| Crystal | System | Theory | Remark | Result |
|---|---|---|---|---|
| CoCl2(10-14) | reaction Co* + CO(g) → Co(CO)* at a top Co atom (originally bonded to 5 Cl), 1.49 nm² cell | RPBE//r2SCAN+rVV10 | not checked against measurements; another spin state is close in energy | reaction energy of ligand uptake -0.29 eV |
| α-cristobalite SiO2(101) with 4.9 Q3 silanols (single Si-OH) per nm² | reaction O-Si(SiCl3)Cl2* + H2O → O-Si(SiCl3)Cl(OH)* + HCl (co-reactant's ligand exchange; following O-H* + Si2Cl6 → O-Si(SiCl3)Cl2* + HCl; the grafted Si is bonded to one O of the surface; SiCl3 = trichlorosilyl), A = 1.63 nm² per surface cell | RPBE//r2SCAN+rVV10 | not checked against measurements | binding energy before reaction (negative if bound) -0.19 eV; reaction energy from separated reactants to separated products -0.34 eV; reaction energy ΔE, separated reactants → adsorbed products (before desorption) -0.31 eV; desorption energy E_des (gaseous product) -0.03 eV |
| dissociation of gaseous TiHF2⁺ into TiF2 and H⁺ | - | ωB97M-V//ωB97X-D3(BJ) | not checked against measurements | E_diss at 0 K 7.19 eV |
| the reaction CH2CHC(O)CHCCHC* → CHCHC(O)CHCCHC* + H* on Ru(0001) | - | optB88-vdW//rev-vdW-DF2 | the same calculation in rev-vdW-DF2 missed its lab check | transition-state energy relative to the adsorbed reactant 0.45 eV |